Computed values

| formula | space group | system | method | density of states N(E) averaged over approximately E_F ± 0.2 eV [states/eV per atom] | strain energy per atom [meV/atom] | mean in-plane stress σ_∥ (positive = tensile) [GPa] |
|---|---|---|---|---|---|---|
| MnP-type NiSi | Pnma, #62 | -1% isotropic strain within the (001) plane | GGA-PBEsol | 0.252 | 2.366 | -3.219 |